Relaxed structures from a DFT study of these cases:
- a layer of atomic N on the Al/Ni-terminated NiAl(110) surface; 10.0 N atoms/nm²
- subsurface interstitial N under the Al/Ni-terminated NiAl(110) surface
- inward diffusion of N at the Al/Ni-terminated NiAl(110) surface
- outward diffusion of N at the Al/Ni-terminated NiAl(110) surface
- the transition state for diffusion of N into the Al/Ni-terminated NiAl(110) surface

They can include metastable forms, forms that only their symmetry keeps from distorting, and reference structures, such as a clean host or a free molecule. Many lattices were held, and may come from another functional. Learned potentials proposed many of the starting structures, and made any amorphous part.

A slab (36 Al, 7 N and 36 Ni atoms), relaxed in rev-vdW-DF2 with the first 24 atoms held:
79
Lattice="8.6358 0 0 -2.8786 8.1419 0 0 0 23.7" pbc="T T F"
Ni 0 0 5.5
Al 6.237 0.678 5.5
Ni 3.838 1.357 5.5
Al 1.439 2.035 5.5
Ni -0.96 2.714 5.5
Al 5.277 3.392 5.5
Ni 2.879 4.071 5.5
Al 0.48 4.75 5.5
Ni -1.919 5.428 5.5
Al 4.318 6.106 5.5
Ni 1.919 6.785 5.5
Al -0.48 7.463 5.5
Al 4.318 0 7.535
Ni 1.919 0.678 7.535
Al -0.48 1.357 7.535
Ni 5.757 2.035 7.535
Al 3.358 2.714 7.535
Ni 0.959 3.392 7.535
Al -1.439 4.071 7.535
Ni 4.798 4.75 7.535
Al 2.399 5.428 7.535
Ni 0 6.106 7.535
Al -2.399 6.785 7.535
Ni 3.838 7.463 7.535
Ni 0.007 -0.001 9.526
Al 6.227 0.685 9.548
Ni -0.948 2.735 9.547
Al 5.268 3.355 9.547
Ni 6.705 5.413 9.543
Al 4.291 6.115 9.535
Ni 3.822 1.321 9.626
Al 1.446 2.029 9.577
Ni 2.85 4.059 9.592
Al 0.471 4.773 9.581
Ni 1.901 6.809 9.618
Al -0.481 7.452 9.578
Al -0.475 1.363 11.526
Ni 4.729 4.715 11.462
Al -2.388 6.763 11.543
Ni 1.929 0.649 11.614
Ni 5.751 1.976 11.606
Ni 0.919 3.408 11.603
Al -1.449 4.12 11.606
Al 2.349 5.418 11.638
Ni 3.815 7.501 11.553
Al 3.333 2.681 11.652
Ni -0.016 6.124 11.656
Al 1.403 8.117 11.769
Ni 0.131 0.045 13.438
Al 5.315 3.513 13.447
Al 4.323 6.028 13.414
Ni -0.91 2.657 13.487
Al 1.438 2.081 13.644
Al 6.322 0.566 13.702
Ni 3.835 1.419 13.743
Ni 2.885 4.051 13.713
Al 0.383 4.764 13.741
Ni -1.854 5.729 13.676
Ni 1.888 6.65 13.747
Al -0.937 7.756 15.108
Ni 6.069 2.439 15.28
Ni 4.746 7.11 15.315
Ni 5.297 4.711 15.596
N 6.384 0.553 15.729
Ni 1.354 3.604 15.678
N 3.248 0.94 15.838
Al 8.147 1.284 15.792
Al 1.808 7.95 15.833
Al 2.83 5.457 15.882
Ni 0.391 5.909 15.973
Al 3.717 2.792 16.062
N -2.228 8.108 16.496
Ni 1.71 1.634 16.766
N 5.424 3.245 16.834
N 4.408 5.936 16.793
N 0.135 2.685 16.863
Al 7.294 3.738 17.055
N -0.987 5.501 17.19
Al 6.143 6.487 17.261

A slab (36 Al, 7 N and 36 Ni atoms), relaxed in rev-vdW-DF2 with the first 24 atoms held:
79
Lattice="8.6358 0 0 -2.8786 8.1419 0 0 0 23.7" pbc="T T F"
Ni 0 0 5.5
Al 6.237 0.678 5.5
Ni 3.838 1.357 5.5
Al 1.439 2.035 5.5
Ni -0.96 2.714 5.5
Al 5.277 3.392 5.5
Ni 2.879 4.071 5.5
Al 0.48 4.75 5.5
Ni -1.919 5.428 5.5
Al 4.318 6.106 5.5
Ni 1.919 6.785 5.5
Al -0.48 7.463 5.5
Al 4.318 0 7.535
Ni 1.919 0.678 7.535
Al -0.48 1.357 7.535
Ni 5.757 2.035 7.535
Al 3.358 2.714 7.535
Ni 0.959 3.392 7.535
Al -1.439 4.071 7.535
Ni 4.798 4.75 7.535
Al 2.399 5.428 7.535
Ni 0 6.106 7.535
Al -2.399 6.785 7.535
Ni 3.838 7.463 7.535
Al 6.244 0.695 9.517
Al 5.272 3.386 9.539
Ni 6.7 5.429 9.537
Al 4.317 6.099 9.541
Ni 0.033 0 9.554
Ni 3.851 1.335 9.589
Al 1.463 2.033 9.587
Ni -0.939 2.724 9.557
Ni 2.871 4.078 9.612
Al 0.48 4.775 9.587
Ni 1.916 6.798 9.591
Al -0.467 7.449 9.595
Ni 5.774 2.022 11.547
Al -1.439 4.083 11.544
Ni 3.88 7.518 11.457
Al -0.422 1.354 11.568
Al 3.368 2.678 11.615
Ni 0.988 3.445 11.616
Ni 4.784 4.724 11.552
Al -2.388 6.817 11.605
Ni 1.976 0.633 11.657
Al 2.372 5.486 11.654
Ni -0.025 6.12 11.738
Al 1.442 8.083 11.679
Al 4.286 6.212 13.434
Al 6.234 0.609 13.476
Ni -0.959 2.717 13.475
Ni 6.655 5.372 13.506
Al 1.439 2.088 13.604
Al 5.284 3.285 13.629
Ni 2.923 4.067 13.563
Ni -0.011 0.089 13.744
Ni 3.77 1.261 13.654
Al 0.478 4.703 13.736
Al -0.537 7.339 13.939
Ni 1.872 6.699 14.07
Ni 4.643 5.017 15.31
Ni 5.601 1.423 15.499
Ni 1.595 0.919 15.617
Al 3.547 2.811 15.648
Al 6.982 4.182 15.566
Ni 3.731 7.42 15.639
N 5.376 3.274 15.759
Al -0.444 1.864 15.9
Al 6.09 6.932 15.927
N -0.696 7.103 15.956
Ni 0.526 5.371 16.161
N 1.909 6.714 16.246
Al 3.687 0.039 16.467
N -0.179 3.658 16.531
N 6.855 0.826 16.633
N 2.797 1.642 16.929
Ni 1.587 3.123 16.885
Al 2.956 5.339 16.943
N 4.661 6.182 16.865

A slab (36 Al, 7 N and 36 Ni atoms), relaxed in rev-vdW-DF2 with the first 24 atoms held:
79
Lattice="8.6358 0 0 -2.8786 8.1419 0 0 0 23.7" pbc="T T F"
Ni 0 0 5.5
Al 6.237 0.678 5.5
Ni 3.838 1.357 5.5
Al 1.439 2.035 5.5
Ni -0.96 2.714 5.5
Al 5.277 3.392 5.5
Ni 2.879 4.071 5.5
Al 0.48 4.75 5.5
Ni -1.919 5.428 5.5
Al 4.318 6.106 5.5
Ni 1.919 6.785 5.5
Al -0.48 7.463 5.5
Al 4.318 0 7.535
Ni 1.919 0.678 7.535
Al -0.48 1.357 7.535
Ni 5.757 2.035 7.535
Al 3.358 2.714 7.535
Ni 0.959 3.392 7.535
Al -1.439 4.071 7.535
Ni 4.798 4.75 7.535
Al 2.399 5.428 7.535
Ni 0 6.106 7.535
Al -2.399 6.785 7.535
Ni 3.838 7.463 7.535
Ni 0.011 0.029 9.549
Al 6.22 0.708 9.543
Ni 3.8 1.37 9.594
Al 1.427 2.072 9.575
Ni 7.66 2.743 9.582
Al 5.279 3.389 9.573
Ni 2.912 4.079 9.562
Al 0.507 4.721 9.583
Ni -1.875 5.389 9.569
Al 4.35 6.096 9.551
Ni 1.947 6.772 9.576
Al -0.468 7.456 9.556
Ni 1.897 0.706 11.542
Al -2.361 6.753 11.518
Ni 3.869 7.51 11.488
Al 8.123 1.443 11.575
Ni 5.724 2.048 11.631
Al 3.325 2.748 11.627
Ni 4.846 4.719 11.626
Al 2.404 5.431 11.595
Ni 0.017 6.038 11.573
Al 1.445 8.088 11.588
Al 7.194 4.028 11.719
Ni 0.953 3.366 11.762
Ni 8.62 0.032 13.315
Ni 3.837 1.359 13.462
Al 4.308 6.163 13.487
Al -0.419 7.476 13.531
Al 6.138 0.623 13.611
Ni 2.818 4.17 13.592
Ni 6.671 5.493 13.617
Al 0.377 4.684 13.719
Ni 1.884 6.672 13.67
Al 5.21 3.409 13.77
Ni 7.697 2.537 13.915
Al 1.549 2.034 14.012
Ni 4.489 7.659 15.298
Ni -1.78 7.999 15.301
Ni -0.435 5.981 15.533
Ni 4.044 5.228 15.625
N 5.033 3.564 15.71
Ni 6.07 1.539 15.928
Al 3.707 2.301 15.907
N 1.94 2.787 15.906
Ni 1.61 4.663 15.866
N 7.633 2.539 16
Al 6.779 4.183 15.978
Al 0.547 1.775 16.578
Al 2.527 7.331 16.601
N 1.022 6.236 16.708
N 4.421 0.827 16.802
N 4.206 6.655 16.932
Al 0.07 7.872 16.965
Al 6.04 6.63 17.106
N 1.177 0.158 17.336

A slab (36 Al, 7 N and 36 Ni atoms), relaxed in rev-vdW-DF2 with the first 24 atoms held:
79
Lattice="8.6358 0 0 -2.8786 8.1419 0 0 0 23.7" pbc="T T F"
Ni 0 0 5.5
Al 6.237 0.678 5.5
Ni 3.838 1.357 5.5
Al 1.439 2.035 5.5
Ni -0.96 2.714 5.5
Al 5.277 3.392 5.5
Ni 2.879 4.071 5.5
Al 0.48 4.75 5.5
Ni -1.919 5.428 5.5
Al 4.318 6.106 5.5
Ni 1.919 6.785 5.5
Al -0.48 7.463 5.5
Al 4.318 0 7.535
Ni 1.919 0.678 7.535
Al -0.48 1.357 7.535
Ni 5.757 2.035 7.535
Al 3.358 2.714 7.535
Ni 0.959 3.392 7.535
Al -1.439 4.071 7.535
Ni 4.798 4.75 7.535
Al 2.399 5.428 7.535
Ni 0 6.106 7.535
Al -2.399 6.785 7.535
Ni 3.838 7.463 7.535
Al 6.244 0.684 9.54
Al 5.277 3.398 9.533
Ni -1.904 5.44 9.544
Al 4.325 6.107 9.539
Ni 3.852 1.357 9.587
Al 1.452 2.037 9.599
Ni -0.947 2.722 9.557
Ni 2.879 4.076 9.588
Al 0.488 4.76 9.593
Ni 1.925 6.786 9.561
Al -0.464 7.46 9.6
Ni -2.862 8.14 9.56
Ni 5.76 2.062 11.527
Ni 4.806 4.75 11.533
Ni 3.865 7.471 11.523
Al -0.451 1.347 11.577
Al 3.349 2.717 11.627
Al 7.185 4.098 11.563
Al 2.399 5.427 11.608
Al -2.378 6.785 11.596
Al 1.442 8.131 11.616
Ni 1.947 0.656 11.666
Ni 0.938 3.43 11.678
Ni 0.004 6.082 11.732
Al 6.205 0.661 13.508
Ni 7.57 2.708 13.473
Al 4.3 6.158 13.543
Ni 3.833 1.335 13.633
Al 1.448 2.101 13.634
Al 5.2 3.373 13.645
Ni 2.894 4.105 13.622
Ni 6.607 5.374 13.597
Ni 1.963 6.745 13.582
Al -0.408 7.409 13.742
Ni -2.816 8.126 13.659
Al 0.48 4.716 13.807
Al 8.133 1.383 15.543
Ni 5.849 1.89 15.501
Ni 4.715 5.006 15.537
Ni 3.805 7.591 15.539
Ni 1.711 0.846 15.579
Al 7.116 4.003 15.651
N 0.288 4.373 15.699
Al -2.128 6.8 15.697
N -0.243 7.11 15.691
Ni 1.6 3.12 16.116
Ni 1.289 5.874 16.119
Al 3.978 0.326 16.172
N 5.724 3.436 16.693
N 2.849 1.707 16.796
N 2.945 4.593 16.767
N 5.071 6.631 16.78
N 2.326 7.358 16.878
Al 3.981 3.099 16.965
Al 3.499 6.16 17.527

A slab (36 Al, 7 N and 36 Ni atoms), relaxed in rev-vdW-DF2 with the first 24 atoms held:
79
Lattice="8.6358 0 0 -2.8786 8.1419 0 0 0 23.7" pbc="T T F"
Ni 0 0 5.5
Al 6.237 0.678 5.5
Ni 3.838 1.357 5.5
Al 1.439 2.035 5.5
Ni -0.96 2.714 5.5
Al 5.277 3.392 5.5
Ni 2.879 4.071 5.5
Al 0.48 4.75 5.5
Ni -1.919 5.428 5.5
Al 4.318 6.106 5.5
Ni 1.919 6.785 5.5
Al -0.48 7.463 5.5
Al 4.318 0 7.535
Ni 1.919 0.678 7.535
Al -0.48 1.357 7.535
Ni 5.757 2.035 7.535
Al 3.358 2.714 7.535
Ni 0.959 3.392 7.535
Al -1.439 4.071 7.535
Ni 4.798 4.75 7.535
Al 2.399 5.428 7.535
Ni 0 6.106 7.535
Al -2.399 6.785 7.535
Ni 3.838 7.463 7.535
Ni 7.67 2.711 9.546
Ni -1.921 5.432 9.549
Al 6.228 0.684 9.56
Ni 3.832 1.364 9.569
Al 1.432 2.039 9.58
Al 5.268 3.392 9.568
Ni 2.872 4.056 9.581
Al 0.477 4.746 9.563
Al 4.316 6.094 9.567
Ni 1.905 6.784 9.55
Al -0.486 7.46 9.578
Ni 5.746 8.136 9.573
Al 4.3 0.014 11.577
Ni 1.897 0.673 11.603
Al -0.467 1.34 11.585
Ni 5.748 2.05 11.617
Al 3.337 2.713 11.643
Ni 0.935 3.435 11.639
Al 7.181 4.082 11.557
Ni 4.794 4.72 11.639
Al 2.402 5.413 11.572
Ni -0.003 6.066 11.615
Al -2.397 6.78 11.612
Ni 3.827 7.47 11.566
Ni -0.949 2.748 13.484
Ni 1.932 6.76 13.483
Al 6.284 0.664 13.576
Ni 3.798 1.28 13.624
Al 1.456 2.119 13.634
Ni 6.696 5.334 13.617
Al 4.338 6.172 13.554
Al -0.445 7.403 13.634
Ni 0.093 0.01 13.727
Al 5.208 3.308 13.68
Ni 2.842 4.189 13.714
Al 0.443 4.771 13.868
Ni 1.86 0.696 15.469
Al 6.909 3.831 15.62
Ni 4.663 5.03 15.556
Ni 4.139 7.478 15.634
Ni 5.571 1.231 15.742
Al -0.459 1.479 15.703
N 5.203 3.141 15.739
Al 3.366 2.836 15.766
Al 2.308 5.782 15.78
Al -2.164 6.665 15.797
N 2.418 7.619 16.42
Ni 0.143 5.005 16.549
N -0.353 3.177 16.669
N -0.55 6.737 16.721
N 2.828 1.536 16.989
Ni 1.288 2.539 17.037
Al 0.718 8.003 17.078
N 1.128 7.823 19.121
N 1.326 7.807 20.22

A slab (36 Al, 7 N and 36 Ni atoms), relaxed in rev-vdW-DF2 with the first 24 atoms held:
79
Lattice="8.6358 0 0 -2.8786 8.1419 0 0 0 23.7" pbc="T T F"
Ni 0 0 5.5
Al 6.237 0.678 5.5
Ni 3.838 1.357 5.5
Al 1.439 2.035 5.5
Ni -0.96 2.714 5.5
Al 5.277 3.392 5.5
Ni 2.879 4.071 5.5
Al 0.48 4.75 5.5
Ni -1.919 5.428 5.5
Al 4.318 6.106 5.5
Ni 1.919 6.785 5.5
Al -0.48 7.463 5.5
Al 4.318 0 7.535
Ni 1.919 0.678 7.535
Al -0.48 1.357 7.535
Ni 5.757 2.035 7.535
Al 3.358 2.714 7.535
Ni 0.959 3.392 7.535
Al -1.439 4.071 7.535
Ni 4.798 4.75 7.535
Al 2.399 5.428 7.535
Ni 0 6.106 7.535
Al -2.399 6.785 7.535
Ni 3.838 7.463 7.535
Al 6.242 0.657 9.522
Ni 7.676 2.709 9.54
Al 5.264 3.415 9.519
Al 4.317 6.107 9.515
Ni 3.841 1.354 9.576
Al 1.447 2.04 9.616
Ni 2.862 4.081 9.589
Al 0.475 4.75 9.615
Ni -1.911 5.453 9.558
Ni 1.904 6.767 9.554
Al -0.471 7.46 9.626
Ni -2.85 8.13 9.576
Ni 5.769 2.05 11.429
Ni 4.78 4.809 11.509
Ni 3.851 7.409 11.492
Al -0.441 1.338 11.569
Al 3.347 2.726 11.62
Al 7.188 4.085 11.552
Al 2.383 5.419 11.64
Al 1.424 8.102 11.602
Ni 1.937 0.682 11.732
Ni 0.953 3.432 11.742
Al -2.383 6.825 11.667
Ni -0.023 6.053 11.787
Al 6.229 0.655 13.374
Al 5.259 3.367 13.44
Ni 7.655 2.679 13.451
Ni 3.896 1.304 13.604
Ni 6.667 5.36 13.575
Al 4.364 6.197 13.638
Ni 1.968 6.735 13.613
Al 1.537 2.113 13.727
Ni 2.917 4.14 13.68
Al -0.445 7.43 13.763
Ni 0.006 0.222 13.858
Al 0.417 4.651 13.986
Ni 5.874 1.997 15.217
Ni 4.934 4.654 15.343
Ni 3.796 7.749 15.418
Al -2.258 6.962 15.72
N -0.323 7.142 15.675
Ni 1.72 0.935 15.79
Al -0.408 2.129 15.903
N 0.229 4.092 15.944
Al 4.121 0.085 16.01
Ni 1.287 5.676 16.033
Ni 2.084 3.225 16.242
Al -1.528 4.437 16.619
N 3.233 1.583 16.747
N 2.53 7.053 16.682
N 3.621 4.235 16.812
N 6.569 2.67 16.919
N 5.871 5.766 17.02
Al 4.639 2.736 17.074
Al 3.979 5.975 17.117

A slab (36 Al, 7 N and 36 Ni atoms), relaxed in rev-vdW-DF2 with the first 24 atoms held:
79
Lattice="8.6358 0 0 -2.8786 8.1419 0 0 0 23.7" pbc="T T F"
Ni 0 0 5.5
Al 6.237 0.678 5.5
Ni 3.838 1.357 5.5
Al 1.439 2.035 5.5
Ni -0.96 2.714 5.5
Al 5.277 3.392 5.5
Ni 2.879 4.071 5.5
Al 0.48 4.75 5.5
Ni -1.919 5.428 5.5
Al 4.318 6.106 5.5
Ni 1.919 6.785 5.5
Al -0.48 7.463 5.5
Al 4.318 0 7.535
Ni 1.919 0.678 7.535
Al -0.48 1.357 7.535
Ni 5.757 2.035 7.535
Al 3.358 2.714 7.535
Ni 0.959 3.392 7.535
Al -1.439 4.071 7.535
Ni 4.798 4.75 7.535
Al 2.399 5.428 7.535
Ni 0 6.106 7.535
Al -2.399 6.785 7.535
Ni 3.838 7.463 7.535
Al 6.249 0.677 9.532
Al 5.276 3.407 9.53
Al 4.322 6.1 9.532
Ni 1.921 6.786 9.541
Ni 3.849 1.357 9.556
Al 1.442 2.025 9.597
Ni -0.947 2.723 9.572
Ni 2.865 4.072 9.556
Al 0.471 4.765 9.598
Ni -1.916 5.45 9.577
Al -0.478 7.46 9.615
Ni -2.863 8.122 9.583
Ni 5.764 2.056 11.489
Ni 4.788 4.769 11.54
Ni 3.842 7.428 11.504
Al -0.46 1.334 11.589
Al 3.336 2.703 11.583
Al -1.446 4.09 11.595
Al 2.378 5.427 11.587
Al 1.419 8.138 11.582
Ni 1.923 0.647 11.724
Ni 0.929 3.409 11.657
Al -2.395 6.791 11.691
Ni -0.026 6.108 11.76
Al 6.217 0.655 13.441
Al 5.235 3.405 13.527
Ni 3.823 1.339 13.587
Ni 7.582 2.673 13.552
Ni 2.944 4.087 13.553
Al 4.328 6.099 13.601
Ni 1.944 6.83 13.556
Al 1.41 2.109 13.654
Al 0.54 4.731 13.739
Ni 6.715 5.306 13.719
Ni 8.565 0.076 13.76
Al -0.482 7.415 13.819
Ni 5.582 1.917 15.263
Ni 3.659 7.484 15.394
Ni 4.935 4.784 15.536
Ni 1.624 0.965 15.621
N 0.859 4.152 15.631
Ni 2.116 5.5 15.61
Al -1.087 3.968 15.741
Ni 2.411 3.071 15.838
Al -2.33 6.761 15.846
N -0.572 7.349 15.767
Al 1.108 8.093 16.145
Al 7.948 1.191 16.27
N 3.873 1.795 16.462
N 6.839 2.587 16.808
N 2.353 6.922 16.793
N 5.095 7.633 16.991
Al 5.061 2.961 17.323
N 4.524 4.647 17.452
Al 3.93 6.317 17.518

A slab (36 Al, 7 N and 36 Ni atoms), relaxed in rev-vdW-DF2 with the first 24 atoms held:
79
Lattice="8.6358 0 0 -2.8786 8.1419 0 0 0 23.7" pbc="T T F"
Ni 0 0 5.5
Al 6.237 0.678 5.5
Ni 3.838 1.357 5.5
Al 1.439 2.035 5.5
Ni -0.96 2.714 5.5
Al 5.277 3.392 5.5
Ni 2.879 4.071 5.5
Al 0.48 4.75 5.5
Ni -1.919 5.428 5.5
Al 4.318 6.106 5.5
Ni 1.919 6.785 5.5
Al -0.48 7.463 5.5
Al 4.318 0 7.535
Ni 1.919 0.678 7.535
Al -0.48 1.357 7.535
Ni 5.757 2.035 7.535
Al 3.358 2.714 7.535
Ni 0.959 3.392 7.535
Al -1.439 4.071 7.535
Ni 4.798 4.75 7.535
Al 2.399 5.428 7.535
Ni 0 6.106 7.535
Al -2.399 6.785 7.535
Ni 3.838 7.463 7.535
Al 6.241 0.651 9.539
Ni -0.947 2.713 9.548
Al 5.266 3.411 9.529
Ni 1.888 6.771 9.541
Ni 3.84 1.361 9.562
Al 1.439 2.032 9.622
Ni 2.868 4.069 9.577
Al 0.472 4.747 9.594
Ni 6.708 5.447 9.55
Al 4.302 6.108 9.551
Al -0.488 7.467 9.606
Ni 5.758 8.124 9.58
Ni 5.781 2.05 11.452
Al 4.294 0.014 11.577
Al -0.455 1.335 11.579
Al 3.331 2.687 11.612
Al -1.447 4.11 11.558
Ni 4.77 4.765 11.555
Al 2.365 5.405 11.613
Al 6.22 6.788 11.649
Ni 3.81 7.416 11.592
Ni 1.917 0.623 11.736
Ni 0.927 3.444 11.716
Ni -0.034 6.101 11.662
Ni 7.657 2.732 13.438
Al 6.251 0.703 13.489
Al 5.258 3.301 13.472
Ni 1.991 6.855 13.501
Ni 2.887 4.052 13.599
Ni 6.628 5.367 13.604
Ni 3.817 1.292 13.651
Al 1.488 2.107 13.702
Al 4.305 6.134 13.694
Ni 0.059 0.097 13.758
Al -0.449 7.335 13.815
Al 0.217 4.649 14.575
N 0.857 6.396 15.032
Ni 5.766 1.982 15.407
Ni 4.81 4.468 15.388
Ni 2.566 5.522 15.504
Ni 4.001 7.802 15.543
Ni 1.794 0.743 15.665
Al -0.445 1.685 15.7
Al 6.219 6.81 15.719
Ni 1.676 3.345 16.103
N -0.213 3.526 16.118
Al 1.46 7.753 16.228
N 3.306 4.13 16.748
N 3.147 0.813 16.888
Al 6.813 3.959 16.904
N 2.985 7.011 16.932
Al 3.988 2.414 17.047
N 5.937 5.571 17.074
N 5.802 2.491 17.222
Al 4.12 5.694 17.425

A slab (36 Al, 7 N and 36 Ni atoms), relaxed in rev-vdW-DF2 with the first 24 atoms held:
79
Lattice="8.6358 0 0 -2.8786 8.1419 0 0 0 23.7" pbc="T T F"
Ni 0 0 5.5
Al 6.237 0.678 5.5
Ni 3.838 1.357 5.5
Al 1.439 2.035 5.5
Ni -0.96 2.714 5.5
Al 5.277 3.392 5.5
Ni 2.879 4.071 5.5
Al 0.48 4.75 5.5
Ni -1.919 5.428 5.5
Al 4.318 6.106 5.5
Ni 1.919 6.785 5.5
Al -0.48 7.463 5.5
Al 4.318 0 7.535
Ni 1.919 0.678 7.535
Al -0.48 1.357 7.535
Ni 5.757 2.035 7.535
Al 3.358 2.714 7.535
Ni 0.959 3.392 7.535
Al -1.439 4.071 7.535
Ni 4.798 4.75 7.535
Al 2.399 5.428 7.535
Ni 0 6.106 7.535
Al -2.399 6.785 7.535
Ni 3.838 7.463 7.535
Al 6.249 0.676 9.54
Ni -0.948 2.721 9.55
Al 5.274 3.398 9.532
Ni -1.921 5.437 9.538
Al 4.32 6.109 9.538
Ni 3.855 1.352 9.579
Al 1.458 2.037 9.602
Ni 2.871 4.079 9.599
Al 0.483 4.763 9.604
Ni 1.92 6.783 9.557
Al -0.463 7.453 9.612
Ni -2.858 8.134 9.561
Ni 5.768 2.055 11.516
Al -1.438 4.098 11.548
Ni 4.805 4.76 11.534
Ni 3.889 7.466 11.54
Al -0.423 1.359 11.557
Al 3.351 2.709 11.61
Al 2.403 5.448 11.61
Al -2.364 6.786 11.598
Al 1.451 8.127 11.603
Ni 1.966 0.649 11.687
Ni 0.938 3.438 11.688
Ni 0.028 6.08 11.793
Al 6.303 0.691 13.455
Ni 7.592 2.714 13.465
Ni 0.044 0.013 13.636
Ni 3.778 1.39 13.64
Al 5.217 3.414 13.61
Ni 2.89 4.104 13.556
Ni 6.659 5.358 13.556
Al 4.326 6.119 13.596
Al 1.432 2.102 13.676
Ni 1.96 6.735 13.651
Al -0.448 7.358 13.8
Al 0.506 4.695 13.928
N 4.974 0.289 14.788
Ni 5.752 1.916 15.504
Ni 1.685 0.762 15.588
Al 8.073 1.352 15.61
Ni 3.67 7.47 15.578
Al 7.027 4.006 15.693
Ni 4.886 5.105 15.675
Al -2.293 6.821 15.678
N 0.193 4.256 15.796
N -0.377 7.021 15.774
Al 3.9 0.125 16.394
Ni 1.384 2.922 16.362
Ni 1.114 5.73 16.441
N 5.551 3.465 16.668
N 2.835 1.606 16.82
Al 3.774 3.154 16.887
N 2.428 4.386 17.179
N 2.234 7.188 17.193
Al 3.439 5.894 17.397

A slab (36 Al, 7 N and 36 Ni atoms), relaxed in rev-vdW-DF2 with the first 24 atoms held:
79
Lattice="8.6358 0 0 -2.8786 8.1419 0 0 0 23.7" pbc="T T F"
Ni 0 0 5.5
Al 6.237 0.678 5.5
Ni 3.838 1.357 5.5
Al 1.439 2.035 5.5
Ni -0.96 2.714 5.5
Al 5.277 3.392 5.5
Ni 2.879 4.071 5.5
Al 0.48 4.75 5.5
Ni -1.919 5.428 5.5
Al 4.318 6.106 5.5
Ni 1.919 6.785 5.5
Al -0.48 7.463 5.5
Al 4.318 0 7.535
Ni 1.919 0.678 7.535
Al -0.48 1.357 7.535
Ni 5.757 2.035 7.535
Al 3.358 2.714 7.535
Ni 0.959 3.392 7.535
Al -1.439 4.071 7.535
Ni 4.798 4.75 7.535
Al 2.399 5.428 7.535
Ni 0 6.106 7.535
Al -2.399 6.785 7.535
Ni 3.838 7.463 7.535
Ni -0.954 2.706 9.531
Al 5.269 3.381 9.539
Ni 6.705 5.442 9.52
Ni 0.023 0.001 9.555
Al 6.241 0.672 9.554
Ni 3.849 1.345 9.581
Al 1.452 2.036 9.596
Ni 2.865 4.08 9.608
Al 0.48 4.759 9.59
Al 4.304 6.127 9.552
Ni 1.91 6.786 9.59
Al -0.47 7.457 9.602
Al 7.185 4.1 11.502
Ni 4.794 4.765 11.506
Al -0.458 1.329 11.553
Ni 5.752 2.015 11.566
Al 3.338 2.724 11.621
Al 2.394 5.421 11.645
Al -2.384 6.79 11.575
Ni 3.835 7.493 11.622
Al 1.445 8.125 11.635
Ni 1.947 0.656 11.687
Ni 0.935 3.418 11.679
Ni 0.015 6.095 11.732
Ni -0.943 2.747 13.349
Al 5.262 3.444 13.531
Ni 6.696 5.392 13.517
Ni 3.811 1.344 13.571
Al 4.349 6.063 13.552
Ni 1.989 6.764 13.64
Ni 5.764 8.101 13.616
Al 6.169 0.751 13.747
Al 1.434 2.08 13.679
Ni 2.896 4.086 13.69
Al 0.475 4.703 13.822
Al -0.428 7.429 13.771
N 6.75 2.191 15.002
Ni 3.904 7.256 15.503
Ni 4.901 2.316 15.57
Ni 4.951 4.928 15.649
Al -2.253 6.75 15.64
Ni 1.695 1.016 15.731
Al 8.064 1.101 15.738
N 0.258 4.231 15.721
N -0.432 7.227 15.745
Al 7.079 3.87 15.861
Ni 1.118 5.837 15.925
Al 3.976 0.197 16.023
Ni 1.851 3.386 16.251
N 3.26 1.88 16.598
N 2.339 7.203 16.676
N 5.6 3.562 16.96
Al 3.236 5.747 17.254
Al 3.981 3.17 17.709
N 2.596 4.266 18.024

A slab (36 Al, 7 N and 36 Ni atoms), relaxed in rev-vdW-DF2 with the first 24 atoms held:
79
Lattice="8.6358 0 0 -2.8786 8.1419 0 0 0 23.7" pbc="T T F"
Ni 0 0 5.5
Al 6.237 0.678 5.5
Ni 3.838 1.357 5.5
Al 1.439 2.035 5.5
Ni -0.96 2.714 5.5
Al 5.277 3.392 5.5
Ni 2.879 4.071 5.5
Al 0.48 4.75 5.5
Ni -1.919 5.428 5.5
Al 4.318 6.106 5.5
Ni 1.919 6.785 5.5
Al -0.48 7.463 5.5
Al 4.318 0 7.535
Ni 1.919 0.678 7.535
Al -0.48 1.357 7.535
Ni 5.757 2.035 7.535
Al 3.358 2.714 7.535
Ni 0.959 3.392 7.535
Al -1.439 4.071 7.535
Ni 4.798 4.75 7.535
Al 2.399 5.428 7.535
Ni 0 6.106 7.535
Al -2.399 6.785 7.535
Ni 3.838 7.463 7.535
Al 5.295 3.394 9.548
Ni 2.897 4.07 9.539
Al 4.322 6.119 9.548
Ni 1.907 6.799 9.54
Al 6.255 0.677 9.582
Ni 3.864 1.35 9.553
Al 1.445 2.028 9.591
Ni -0.932 2.723 9.599
Al 0.479 4.761 9.567
Ni -1.909 5.448 9.566
Al -0.469 7.461 9.585
Ni -2.866 8.131 9.588
Al 3.352 2.693 11.542
Ni 4.811 4.77 11.539
Al 2.401 5.447 11.515
Al 4.337 -0.001 11.605
Ni 1.937 0.612 11.646
Al 8.154 1.335 11.615
Ni 5.75 2.067 11.601
Ni 0.92 3.455 11.621
Al -1.453 4.107 11.603
Al -2.392 6.782 11.636
Ni 3.873 7.426 11.644
Ni 0.014 6.102 11.684
Ni 2.71 4.062 13.397
Al 1.388 2.082 13.519
Ni 7.579 2.724 13.548
Ni 1.968 6.7 13.496
Al 6.18 0.642 13.631
Ni 3.823 1.382 13.562
Ni -1.893 5.459 13.603
Al 5.27 3.396 13.666
Ni -2.799 8.118 13.74
Al 4.302 6.09 13.752
Al -0.337 7.429 13.758
Al 0.47 4.715 13.902
N 4.03 4.407 14.677
Ni 1.91 1.05 15.485
Ni 6.011 2.003 15.593
Al -0.342 1.517 15.655
N -0.043 7.319 15.721
Ni 3.985 7.718 15.658
Al -1.42 4.163 15.793
N 0.369 4.482 15.83
Ni 5.218 5.464 15.921
Al -1.906 7.045 15.862
Al 4.128 0.479 16.329
Ni 1.382 5.998 16.258
Al 3.841 3.531 16.384
Ni 1.461 3.121 16.536
N 5.695 3.584 16.643
N 2.993 1.915 16.724
N 2.52 7.49 16.968
N 2.511 4.652 17.19
Al 3.563 6.107 17.493
